SrGeSe3 (C2/m), neutral Sr vacancy, 30-atom cell, from the pure elements
functional: r2SCAN
E_form: 6.20 eV

K2HN3C3O3 (Cmcm), neutral vacant C site (Va_C) (site 1 of 2), 24-atom host supercell, chemical potentials taken from the elemental phases
functional: HSE06
E_form: 4.04 eV